Computed values

Q: What does PBEsol give for Pd₃NaAg₂O₆ [P2/m]?
A: The bulk elastic modulus is 113 GPa.

Task: estimate the PET-OMAD-S (machine-learned potential) result for SrPd₄Ag [F4̄3m].
Answer: bulk elastic modulus 115 GPa